Computed values

Calculations on LaO6RuSc2 (R3) with PBE (remark: doubtful: it includes the strain energy of another functional's geometry) yield a formation energy of -2.67 eV per atom.

Calculations on InN4Sc2Y (Cmme) with PET-OMAD-S (machine-learned potential) yield a formation energy of -1.42 eV per atom.

Calculations on AlAsIn2P2 (I-4m2) with PBEsol yield a formation energy of -0.30 eV per atom.

With PBEsol, we obtain for Au2S3Sn (Imm2) a formation energy of -0.08 eV per atom.

With PBEsol, we obtain for C4VZr3 (Pm-3m) a formation energy of -0.68 eV per atom.

Calculations on NaLaZr2O6 (Imm2) with MACE-MPA-0+D3(BJ) (machine-learned potential) yield a formation energy of -3.36 eV per atom.

With LDA, we obtain for HgSb2SnTe5 (P3m1) a formation energy of -0.14 eV per atom.

With PBE, we obtain for TiNbO4 (R-3m) a formation energy of -2.59 eV per atom.

With MS2, we obtain for Al6TiW (C2/m) (remark: doubtful: it includes the strain energy of another functional's geometry) a formation energy of -0.28 eV per atom.

With PBE, we obtain for CuMnSe2 (R-3m) a formation energy of -0.26 eV per atom.

Calculations on AlAs4In3 (P-43m) with PBE yield a formation energy of -0.29 eV per atom.

With r2SCAN, we obtain for C3Ge2HfSi4 (R3m) (remark: doubtful: it includes the strain energy of another functional's geometry) a formation energy of 0.06 eV per atom.

With PBEsol, we obtain for rock salt calcium sulphide a formation energy of -2.23 eV per atom. In experiments on it, the formation enthalpy is -482 kJ/mol (cubic).

With WC, we obtain for O8Ti3Zr (C222) (remark: doubtful: it includes the strain energy of another functional's geometry) a formation energy of -3.20 eV per atom.

Calculations on Ge2HfSi (P3m1) with MACE-MPA-0 (machine-learned potential) yield a formation energy of 0.22 eV per atom.

With r2SCAN, we obtain for B3 lithium chloride a formation energy of -2.05 eV per atom. Experiment gives LiCl (NaCl structure, Fm-3m) a formation enthalpy of -96 kcal/mol (298 K).